First-principles data

InOI (space group Pmmn) | r2SCAN+rVV10 | average volume per atom 24 Å^3/atom
TiNbC (space group Cmmm) | r²SCAN | net magnetic moment μ 0.0 μB per atom
BiAsO3 (space group P21/c) | HSE06+D3 | E_f -1.2 eV/atom
Bi2SCl (space group R-3m) | HSE06 | calculated E_g 0.0 eV
Sc2TcAl (space group Fm-3m) | r2SCAN+rVV10 | E_f -0.4 eV/atom
Cs2NaGaP2 (space group Ibam) | r2SCAN+rVV10 | net magnetic moment μ 0.0 μB per atom
SrMnBr4 (space group P2/m) | r2SCAN+U+rVV10 | minimum splitting between the top two valence bands near the VBM 0.00 eV | minimum eigenvalue of the hole effective-mass tensor 1.42 m0 | splitting between the top two valence bands at the VBM 0.11 eV
KPd2Se3 (space group P-3m1) | HSE06 | calculated lowest direct bandgap 1.34 eV